DFT results

SevenNet-l3i5 (machine-learned potential) run on ordered Ba₀.₅Ca₀.₅Cu₂O₃ (P2₁/m, monoclinic), cell parameters taken from CaPbCu₄O₆ finished: G_H = 20.52 GPa, isotropic Young's modulus in the Voigt–Reuss–Hill (VRH) scheme = 55.01 GPa, ν_H = 0.340, longitudinal acoustic velocity (polycrystalline average) = 3.958 km/s, polycrystalline transverse sound velocity = 1.947 km/s, Debye temperature Θ_D from the average sound velocity = 273.4 K
PBEsol run on W₂GaNaO₈ (P3̄m1, trigonal) finished: G_H = 20.36 GPa, isotropic Young's modulus in the Voigt–Reuss–Hill (VRH) scheme = 53.94 GPa, elastic modulus C11 = 133.0 GPa, elastic modulus C12 = 68.40 GPa, elastic modulus C13 = 24.86 GPa